{"formula": "RuLa3Ca", "sg": "No. 221", "xc": "r²SCAN", "permittivity at 633 nm (ε1)": -0.73, "permittivity at 633 nm (ε2)": 13}
{"formula": "ZnPt2Pa", "sg": "No. 166", "xc": "r²SCAN", "mean interband ε2 from 800 to 2500 nm": 34}
{"formula": "Au2GdO4", "sg": "No. 15", "xc": "HSE06", "computed least direct gap [eV]": 1.98, "computed band gap with spin-orbit coupling [eV]": 1.85}
{"formula": "ordered CaSn0.5Ge0.5", "sg": "No. 11", "xc": "r²SCAN", "interband ε2 (0.5 eV)": 3.6, "interband ε2 (0.75 eV)": 5.0, "interband ε2 (1 eV)": 6.2, "interband ε2 (1.25 eV)": 3.7, "interband ε2 (1.5 eV)": 6.5, "interband ε2 (2 eV)": 11}
{"formula": "CsK4CuAs2", "sg": "P63/mmc", "xc": "r2SCAN+rVV10", "electron effective mass [electron masses]": 0.26}
{"formula": "VCr2LiO6", "sg": "No. 146", "xc": "r2SCAN+U", "magnetisation [T]": 0.73}
{"formula": "ZnAu2Y2", "sg": "No. 127", "xc": "r²SCAN", "interband ε2 (3 eV)": 10, "interband ε2 (5 eV)": 6.0}
{"formula": "FePdPt2", "sg": "R3m", "xc": "r²SCAN", "states at the Fermi level per eV per atom of its element (Fe 3d)": 0.91, "states at the Fermi level per eV per atom of its element (Pd 4d)": 0.75, "states at the Fermi level per eV per atom of its element (Pt 5d)": 0.55}
{"formula": "RhMoTiZr", "sg": "No. 99", "xc": "r²SCAN", "bulk modulus [GPa]": 178}
{"formula": "Mg4Rh3Ag", "sg": "I4/mmm", "xc": "r²SCAN", "remark": "metallic, and in good metals electrons carry most of the heat", "bulk over shear modulus": 1.94, "longitudinal sound speed [km/s]": 5.22, "transverse sound speed [km/s]": 2.88, "mean sound speed [km/s]": 3.21, "Debye temperature [K]": 385, "minimum lattice thermal conductivity [W/(m K)]": 0.99}
{"formula": "Gd4Au2O9", "sg": "Pbcn", "xc": "r²SCAN", "mean Bader basin volume (Gd) [Å³]": 14.6, "mean Bader basin volume (Au) [Å³]": 15.6, "mean Bader basin volume (O) [Å³]": 13.0}
{"formula": "Fe3O2F4", "sg": "No. 5", "xc": "r2SCAN+U", "electrons per atom (filled shells, Fe 3d)": 5.8, "band centre from the valence band top (filled shells, Fe 3d) [eV]": -5.82, "electrons per atom (filled shells, O 2p)": 5.2, "band centre from the valence band top (filled shells, O 2p) [eV]": -3.62, "electrons per atom (filled shells, F 2p)": 5.7, "band centre from the valence band top (filled shells, F 2p) [eV]": -5.79}
{"formula": "Sn2SbSe6", "sg": "No. 12", "xc": "r2SCAN+rVV10", "nearest neighbours (Sn–Se) [Å]": 2.71, "nearest neighbours (Sb–Se) [Å]": 2.76}
{"formula": "Cu2RhY2", "sg": "No. 12", "xc": "r²SCAN", "resistivity times mean free path along worst axis [×10⁻¹⁶ Ω m²]": 26.1}
{"formula": "PdNi3Sr2Ge4", "sg": "No. 115", "xc": "r²SCAN", "volume [Å³ per atom]": 17.8}
{"formula": "Mo4W5", "sg": "No. 12", "xc": "r²SCAN", "formation energy [eV per atom]": 0.00}